Computed values

Compound	Symmetry	Theory	Remark	Result	experiment
Ag2Cu3InSn2	Pm	PET-MAD-S 1.6 (machine-learned potential)	-	shear modulus (Hill average) 18.83 GPa; Young's modulus (Hill average) 52.39 GPa; Poisson's ratio (Hill average) 0.391; longitudinal speed of sound in a polycrystal 3.458 km/s; transverse speed of sound in a polycrystal 1.463 km/s; elastic Debye temperature 188.3 K	-
CoPt	Pm-3m, cubic	EAM (force field)	doubtful: the cell is unstable against strain in DFT	shear modulus (Hill average) 40.95 GPa; Young's modulus (Hill average) 116.1 GPa; elastic constant C11 245.7 GPa; elastic constant C12 226.7 GPa; elastic constant C44 95.86 GPa	CoPt (phase not stated): Young's modulus = 196.13 GPa (tempered after quenching, partly ordered)
Ge<sub>2</sub>HfO<sub>8</sub>Zr	I-4, tetragonal	SevenNet-0 (machine-learned potential)	-	shear modulus (Hill average) 79.60 GPa; Young's modulus (Hill average) 211.8 GPa; elastic constant C11 365.5 GPa; elastic constant C12 164.3 GPa; elastic constant C13 134.2 GPa; elastic constant C33 296.4 GPa	-
YGa2AlN4	P-42m	PET-MAD-S 1.6 (machine-learned potential)	-	shear modulus (Hill average) 69.31 GPa; Young's modulus (Hill average) 182.6 GPa; elastic constant C11 230.8 GPa; elastic constant C12 137.8 GPa; elastic constant C13 135.4 GPa; elastic constant C33 219.6 GPa	-